Task: estimate the r2SCAN result for CaGa2O7Sb2 (R32).
Answer: lowest optical-branch frequency at the BZ center (negative for an imaginary mode) 39.72 cm⁻¹

Task: estimate the MACE-MPA-0 (machine-learned potential) result for RhTiZn (P-3m1).
Answer: lowest optical-branch frequency at the BZ center (negative for an imaginary mode) 88.00 cm⁻¹

Q: What does r2SCAN give for iron monoboride (FeB) (Cmcm) (+4.5% shear strain between [100] and [001])?
A: The lowest optical-branch frequency at the BZ center (negative for an imaginary mode) is 228.9 cm⁻¹.

Task: estimate the HSE06 result for L12-ordered CoPt3 (+1.2% shear strain between [110] and [001]).
Answer: lowest optical-branch frequency at the BZ center (negative for an imaginary mode) 113.2 cm⁻¹